Simulation summary

Substitutional Bi adjacent to substitutional S in diamond cubic Si (charge 0, spin 1/2, about Cs symmetry, nucleus: Bi with 3 Si at 2.62 Å, part of the defect, 3.82 Å from the atom with the most spin) was studied in DD-PBE0 on HSE06 geometries (remark: probably depends on the cell's size), where its net spin on the atom (in its Voronoi cell) equals 0.008 electrons.
Mg on Hf's site next to W on Hf's site in HfZrO4 (space group Pc) (polar orthorhombic phase, Hf and Zr in alternate (001) planes, charge -2, spin 1, about C1 symmetry, nucleus: Zr with 7 O at 2.07 to 2.31 Å, 3.4 Å from the atom with the most spin) was studied in r2SCAN on HSE06 geometries, where its net spin on the atom (in its Voronoi cell) equals 0.009 electrons.
Ir on Sn's site in rutile SnO2 (space group P42/mnm) (charge +1, spin 1, about D2h symmetry, nucleus: Sn with 6 O at 2.06 to 2.07 Å, 4.77 Å from the atom with the most spin, mean of 4 alike) was studied in hybrid DFT (HSE06), where its net spin on the atom (in its Voronoi cell) equals 0.000 electrons.
Within hybrid DFT (HSE06), Pt on Si's site in 4H-SiC (space group P63mc) (4H polytype, charge -1, spin 3/2, on the hexagonal site of Si, about C3v symmetry, nucleus: Si with 4 C at 1.87 to 1.89 Å, 6.19 Å from the atom with the most spin, mean of 3 alike) is found to have a net spin on the atom (in its Voronoi cell) of 0.004 electrons and a net p spin on the atom (in its PAW sphere) of 0.001 electrons.
Within r2SCAN on HSE06 geometries, Sn on Hf's site next to Zr on Hf's site in monoclinic HfO2 (space group P21/c) (charge -1, spin 1/2, about C1 symmetry, nucleus: Sn with 6 O at 2.07 to 2.36 Å, part of the defect and with the most spin) (remark: this charge is never the stable one) is found to have a net spin on the atom (in its Voronoi cell) of 0.392 electrons.
Rh in an interstitial position in β-N<sub>4</sub>Si<sub>3</sub> (charge 0, spin 1/2, about C1 symmetry, nucleus: Si with 4 N at 1.73 to 1.75 Å, 2.72 Å from the atom with the most spin) was studied in DD-PBE0 on HSE06 geometries, where its net spin on the atom (in its Voronoi cell) equals -0.003 electrons.
A F dopant on an O site adjacent to a Ge dopant on a La site in hexagonal La<sub>2</sub>O<sub>3</sub> (space group P-3m1) (charge -1, spin 1/2, on the O site with 4 La at a mean 2.39 Å, about C1 symmetry, nucleus: Ge with 2 O at 1.93 to 1.99 Å and 1 La at 3.24 Å, part of the defect and with the most spin) was studied in DD-PBE0 on HSE06 geometries (remark: this charge is never the stable one), where its net spin on the atom (in its Voronoi cell) equals 0.492 electrons.
A F dopant on an O site adjacent to an Y dopant on a Hf site in zircon-type HfO<sub>4</sub>Si (charge +1, spin 1/2, about Cs symmetry, nucleus: Hf with 8 O at 2.04 to 2.27 Å, 2.27 Å from the atom with the most spin) was studied in r2SCAN on HSE06 geometries, where its net spin on the atom (in its Voronoi cell) equals -0.007 electrons.
Within DD-PBE0 on HSE06 geometries, a Ga dopant on a Si site adjacent to a Ga dopant on a Si site in zinc blende GeSi (an ordered alloy, charge -1, spin 1/2, about C2v symmetry, nucleus: Ge with 2 Si at 2.37 Å and 2 Ga at 2.44 Å, with the most spin) (remark: the cell is far too small for this state) is found to have a net spin on the atom (in its Voronoi cell) of 0.086 electrons.
Within r2SCAN on HSE06 geometries, Ga on Si's site next to S on O's site in α-quartz SiO2 (space group P3221) (charge +2, spin 1/2, about C1 symmetry, nucleus: S with 1 O at 1.58 Å and 1 Si at 2.35 Å, part of the defect and with the most spin) is found to have a net spin on the atom (in its Voronoi cell) of 0.695 electrons.
A Cl dopant on an O site adjacent to a Si dopant on an Al site in alpha-Al<sub>2</sub>O<sub>3</sub> (charge -1, spin 1/2, about C1 symmetry, nucleus: Cl with 3 Al at 2.13 to 2.22 Å, part of the defect, 2.71 Å from the atom with the most spin) was studied in PBEsol on HSE06 geometries, where its net spin on the atom (in its Voronoi cell) equals 0.074 electrons.
Within hybrid DFT (HSE06), N on O's site next to N on O's site in Si2N2O (space group Cmc21) (charge +1, spin 1/2, about Cs symmetry, nucleus: Si with 1 O at 1.62 Å and 3 N at 1.72 to 1.75 Å, 5.59 Å from the atom with the most spin, mean of 2 alike) is found to have a net spin on the atom (in its Voronoi cell) of 0.001 electrons.
An O dopant on a N site adjacent to a Zr dopant on an Al site in wurtzite AlN (space group P6<sub>3</sub>mc) (charge 0, spin 1, about Cs symmetry, nucleus: Zr with 4 N at 2.10 to 2.69 Å and 1 O at 2.21 Å, part of the defect and with the most spin) was studied in hybrid DFT (HSE06) (remark: the ground state is unsure), where its net spin on the atom (in its Voronoi cell) equals 1.057 electrons, its net s spin on the atom (in its PAW sphere) equals 0.069 electrons, its net p spin on the atom (in its PAW sphere) equals -0.001 electrons, its net d spin on the atom (in its PAW sphere) equals 0.697 electrons and its net f spin on the atom (in its PAW sphere) equals 0.002 electrons.
A Ga-on-P antisite defect in zinc blende GaP (charge -1, spin 1/2, about Cs symmetry, nucleus: Ga with 1 Ga at 2.35 Å and 3 P at 2.37 to 2.38 Å, 2.35 Å from the atom with the most spin) was studied in PBEsol on HSE06 geometries, where its net spin on the atom (in its Voronoi cell) equals 0.006 electrons.
Fe in an interstitial position in zinc blende AsGa (charge +1, spin 3/2, about C3v symmetry, nucleus: Fe with 4 Ga at 2.56 to 2.62 Å and 6 As at 2.78 to 2.89 Å, part of the defect and with the most spin) was studied in r2SCAN on HSE06 geometries, where its net spin on the atom (in its Voronoi cell) equals 2.842 electrons.
Mo on In's site next to interstitial F in bixbyite In2O3 (space group Ia-3) (charge 0, spin 1, on the In site with 6 O at a mean 2.19 Å, about C1 symmetry, nucleus: In with 6 O at 2.13 to 2.22 Å, 3.35 Å from the atom with the most spin) was studied in r2SCAN on HSE06 geometries, where its net spin on the atom (in its Voronoi cell) equals 0.007 electrons.
Within r2SCAN on HSE06 geometries, La on Zr's site next to N on O's site in monoclinic ZrO2 (space group P21/c) (charge +1, spin 1/2, on the O site with 3 Zr at a mean 2.09 Å, about C1 symmetry, nucleus: La with 6 O at 2.24 to 2.44 Å and 1 N at 2.94 Å, part of the defect, 2.94 Å from the atom with the most spin) is found to have a net spin on the atom (in its Voronoi cell) of 0.000 electrons.
Ti in an interstitial position in diamond-cubic Ge (at the measured lattice, charge +2, spin 1, about C3v symmetry, nucleus: Ge with 4 Ge at 2.44 to 2.45 Å, 5.02 Å from the atom with the most spin, mean of 3 alike) was studied in DD-PBE0 on HSE06 geometries, where its net spin on the atom (in its Voronoi cell) equals 0.007 electrons.
Within hybrid DFT (HSE06), a F dopant on a N site adjacent to a Mn dopant on a Ga site in hexagonal GaN (charge -1, spin 5/2, about C1 symmetry, nucleus: Mn with 3 N at 2.04 to 2.09 Å and 1 F at 2.09 Å, part of the defect and with the most spin) is found to have a net spin on the atom (in its Voronoi cell) of 4.565 electrons, a net s spin on the atom (in its PAW sphere) of 0.033 electrons, a net p spin on the atom (in its PAW sphere) of 0.061 electrons and a net d spin on the atom (in its PAW sphere) of 4.314 electrons.
Within DD-PBE0 on HSE06 geometries, Co on Y's site in cubic Y2O3 (space group Ia-3) (charge +2, spin 3, on the Y site with 6 O at a mean 2.28 Å, about C1 symmetry, nucleus: Y with 6 O at 2.20 to 2.45 Å, 3.81 Å from the atom with the most spin) (remark: a lower, rearranged state exists) is found to have a net spin on the atom (in its Voronoi cell) of -0.008 electrons.
Hf on In's site next to a vacancy of In in InGaZnO4 (space group P2/m) (Ga and Zn ordered in rows, charge -1, spin 1/2, on the In site with 6 O at a mean 2.19 Å and the In site with 6 O at a mean 2.19 Å, about C1 symmetry, nucleus: In with 6 O at 2.11 to 2.26 Å, 3.99 Å from the atom with the most spin) was studied in r2SCAN on HSE06 geometries, where its net spin on the atom (in its Voronoi cell) equals 0.000 electrons.
A Ti dopant on a Mg site adjacent to H in an interstitial position in rock salt MgO (charge 0, spin 1/2, about Cs symmetry, nucleus: Ti with 1 H at 1.62 Å and 6 O at 2.15 to 2.18 Å, part of the defect and with the most spin) was studied in PBEsol on HSE06 geometries, where its net spin on the atom (in its Voronoi cell) equals 0.842 electrons.
Substitutional Al adjacent to a native C interstitial in C (space group Fd-3m) (charge -2, spin 1/2, about Cs symmetry, nucleus: C with 3 C at 1.40 to 1.43 Å and 1 Al at 1.80 Å, 1.4 Å from the atom with the most spin) was studied in r2SCAN on HSE06 geometries, where its net spin on the atom (in its Voronoi cell) equals -0.006 electrons.